DFT results

Calculations on Ru2Rh2Co3 (R3m, rhombohedral) with r²SCAN yield a V/N of 12.7 Å³ per atom. With AM05, we obtain for AgSbSeS2 (Cm, monoclinic) a V/N of 25.6 Å³ per atom.